| formula | space group | theory | static relative permittivity |
|---|---|---|---|
| tetragonal GaAl₂PAs₂ | I4̄m2, No. 119 | PBEsol | 12 |